Calculated properties

formula  system  functional  remark  trap energy E$_T$ − E$_v$ in Si$_{0.75}$Ge$_{0.25}$ band-edge reference, vertical transition +1 → 0 [eV]  lattice relaxation energy following the vertical +1 → 0 transition [eV]  trap energy E$_T$ − E$_v$ in Si$_{0.75}$Ge$_{0.25}$ band-edge reference, vertical transition 0 → +1 [eV]  lattice relaxation energy following the vertical 0 → +1 transition [eV]  total mass-weighted displacement, +1/0 [amu^½ Å]
Cu on Si's site near the interface of pseudomorphic Si0.75Ge0.25 on Si(001)  2.0 Å into the Si from interface 1, at a site bonded to 4 Si  HSE06  one site in one model; one charge is only metastable  0.00  0.09  -0.17  0.07  1.9